{"compound": "Si(CH3)3(NH2) + NH3 → Si(CH3)2(NH2)2 + CH4 (gas-phase protonolysis)", "method": "CCSD(T)//ωB97X-D3(BJ)", "remark": "the same calculation in ωB97M-V missed its lab check on activation energies", "activation enthalpy at 298 K (from separated reactants, singlet path) [kJ/mol]": 196.2}
{"compound": "solid Mo(C6H8N)3 (C6H8N has SMILES Cc1ccc(C)[n-]1)", "system": "molecular crystal, space group P21/c, 8 formula units per primitive cell", "method": "rev-vdW-DF2", "mean Mo-N bond length [Å]": 2.227, "mean Mo-C bond length [Å]": 2.305, "shortest intermolecular N-H contact [Å]": 2.33, "shortest intermolecular H-H contact [Å]": 2.08, "shortest intermolecular C-H contact [Å]": 2.67}
{"compound": "the aqueous conversion of [Ce(C5HF6O2)(H2O)6]²⁺ (square antiprismatic, doublet, ligand bound by 2 carbonyl O) to [Ce(C5HF6O2)(H2O)7]²⁺ (capped square antiprismatic, doublet, ligand bound by 2 carbonyl O)", "system": "balanced by liquid water; ligand, in any protonation state: hexafluoroacetylacetonate", "method": "ωB97M-V/SMD//B3LYP-D4 with no outer waters", "remark": "not checked against measurements", "standard Gibbs energy change at 25 °C [kJ/mol]": -0.3}
{"compound": "N on O's site near the interface of amorphous Al2O3 on amorphous InGa3Zn2O8", "system": "0.2 Å into the amorphous InGa3Zn2O8 from interface 1", "method": "DFT (r2SCAN)", "remark": "one site in one model; the glass itself may hold the carrier; includes a wider rearrangement of the stack; the same calculation in HSE06 missed its lab check", "transition level above valence band of amorphous InGa3Zn2O8 (+2/0) [eV]": 1.17}
{"compound": "amorphous oxide with a metal composition of In:Ga:Zn = 2:3:1", "system": "H atom (neighbours In at 1.97 Å (which has 3 O), In at 2.07 Å (5 O); nearest O at 2.40 and 2.69 Å) at an O vacancy with one H 2.3 Å away (charge 0; as H on metal; the missing O was bonded to 2 In and 1 Ga; the metals nearest to the vacant site are Ga at 1.7 Å, In at 1.8 Å, In at 2.5 Å, Ga at 2.9 Å and Zn at 3.1 Å)", "method": "LAK on r²SCAN geometries", "remark": "not checked against measurements; a learned potential made the glass; this form is never the stable one in HSE06", "isotropic ¹H hyperfine coupling [MHz]": 340, "principal ¹H hyperfine value (smallest in size) [MHz]": 335, "principal ¹H hyperfine value (middle in size) [MHz]": 336, "principal ¹H hyperfine value (largest in size) [MHz]": 348}
{"compound": "wurtzite gallium(III) nitride", "space_group": "P63mc, #186", "system": "point defect Fe_{i}, charge +2, 4 unpaired electrons, no free-carrier scattering, 1e20 defects/cm³, averaged over directions", "method": "r²SCAN + T-matrix and Boltzmann transport", "remark": "this method missed its lab check on dopants that give free carriers; the defect's scattering is probably a little low; leaves out scattering by the defect's spin or reorientation", "lattice thermal conductivity at 200 K [W/(m K)]": 131, "lattice thermal conductivity at 400 K [W/(m K)]": 71.8, "lattice thermal conductivity at 600 K [W/(m K)]": 53.0}
{"compound": "a-GaZnO (Ga:Zn = 1:5)", "system": "Zn atom (bonded to 4 O; 2.56 Å from the defect) at an O vacancy holding one H (charge +1; as H on metal; the missing O was bonded to 4 Zn; nearest metals Zn at 1.8 Å, Zn at 1.9 Å, Zn at 2.6 Å, Zn at 2.7 Å and Zn at 3.1 Å)", "method": "DFT (r2SCAN)", "remark": "such values missed their lab check; a learned potential made the glass", "quadrupole coupling C_Q of ⁶⁷Zn [MHz]": 23.5, "field-gradient asymmetry η": 0.39}
{"compound": "the reaction NiCl* → Ni* + Cl* on Si-terminated NiSi2(111) precovered with 15.6 Ni per nm²", "system": "1.15 nm² cell", "method": "rev-vdW-DF2", "remark": "the saddle has no imaginary mode on a rigid slab", "Ni-Cl distance in the transition state (breaking bond) [Å]": 3.48, "net Bader charge on the adsorbate in the transition state [e]": -0.47, "zero-point correction to the forward barrier [eV]": -0.01}
{"compound": "Ga2O3 with an amorphous structure", "system": "Ga atom (with a share of the trapped electrons; neighbours O at 1.82, 1.88 and 1.93 Å; nearest metal Ga at 2.43 Å; 1.99 Å from the defect) at an O vacancy holding one H (charge -1; as H on metal; the missing O was bonded to 3 Ga; nearest metals Ga at 1.9 Å, Ga at 1.9 Å, Ga at 2.0 Å, Ga at 2.6 Å and Ga at 3.2 Å)", "method": "DFT (r2SCAN)", "remark": "a learned potential made the glass; metals trap two of the electrons", "gain of s electrons in the atom's sphere (relative to the same atom without the defect)": 0.12}
{"compound": "alpha-Al2O3", "space_group": "R-3c", "system": "Ca on Al's site next to Ge on Al's site, charge -1, spin 1/2, about C3 symmetry, nucleus: O with 2 Al at 1.82 to 1.84 Å, 1 Ge at 2.02 Å and 1 Ca at 2.29 Å, 2.02 Å from the atom with the most spin, mean of 3 alike", "method": "r²SCAN on HSE06 geometries", "remark": "this charge is never the stable one; in a test radical the isotropic part was over 25% off the all-electron value", "isotropic ¹⁷O hyperfine coupling a [MHz]": -62.7, "axial ¹⁷O hyperfine coupling b (A∥ = a + 2b) [MHz]": -10.2}
{"compound": "bare Ru(0001)", "system": "gain peak (mostly the symmetric C-H stretch of CH3 bonded to Ga) in the infrared difference spectrum (after less before, reacting groups only, field normal to the surface, 20 cm-1 line width) of the step GaMe3 → GaMe2* + Me*, 1.0 nm² cell", "method": "r²SCAN+rVV10", "remark": "not checked against measurements; the product may have lower forms", "infrared intensity gained (per cell, as that of one line of the same height) [km/mol]": 12}
{"compound": "monoclinic zirconium oxide", "system": "Ti_{Zr}–F_{O}, charge 0, spin 1/2, on the O site with 3 Zr at a mean 2.09 Å, about C1 symmetry, nucleus: F with 1 Ti at 2.14 Å and 2 Zr at 2.18 to 2.28 Å, part of the defect, 2.14 Å from the atom with the most spin", "method": "PBEsol on HSE06 geometries", "net spin on the atom (in its Voronoi cell) [electrons]": 0.015}
{"compound": "bare WC(0001), ending in W", "system": "ordered monolayer of the carboxylic acid C13H26O2 (R-COOH → RCOO* + ½ H2, R = dodecyl), 4.55 molecules per nm², 1 per cell", "method": "r²SCAN+rVV10 on rev-vdW-DF2 geometries", "remark": "this kind of calculation missed its lab check; such changes were mostly too negative; a carboxylate has bent over, and binds through its carbon too", "change in work function on coating [eV]": -0.73}
{"compound": "reaction ZrCp2Cl2* + AlI2* → ZrCp2Cl* + AlClI2* on Al-terminated D023-ZrAl3(110)", "method": "r²SCAN+rVV10//rev-vdW-DF2", "remark": "this method puts whole depositions too far uphill", "reaction energy (each species adsorbed separately) [eV]": -0.42}
{"compound": "Al2SbAs", "space_group": "P-4m2", "system": "Bi on As's site, an ordered alloy, with the pure elements as reservoirs", "method": "r²SCAN+rVV10 with HSE06 band edges", "remark": "not checked against measurements", "formation energy with Fermi level in mid gap [eV]": 1.24, "most stable charge with Fermi level in mid gap [e]": 0.00}
{"compound": "silanol-terminated SiO2(101) in the α-cristobalite structure, αOH = 4.9 OH/nm² (single silanols only)", "system": "reaction O-Ni(C5H5)* + NH3 → O-Ni(NH2)* + CpH (co-reactant's ligand exchange; following O-H* + NiCp2 → O-Ni(C5H5)* + CpH; the grafted Ni is bonded to one O of the surface), 1.63 nm² cell", "method": "RPBE//r²SCAN+rVV10", "remark": "not checked against measurements", "adsorption energy before reaction (negative if bound) [eV]": -0.43, "reaction energy (from the separated reactants to the separated products) [eV]": 1.18, "reaction energy (from the separated reactants to the separated products, at the best site found) [eV]": 1.03, "reaction energy (from the separated reactants to the adsorbed products, before desorption) [eV]": 1.14, "desorption energy of the gaseous product [eV]": 0.04}